Within MACE-MPA-0 (machine-learned potential), Mn$_{2}$Co$_{3}$RuSn$_{2}$ [Fmmm] is found to have an average volume per atom of 14.1 Å³/atom.

Sn2Sb2Te5 [Cm] was studied in PET-OMat-S (machine-learned potential), where its average volume per atom equals 34.7 Å³/atom.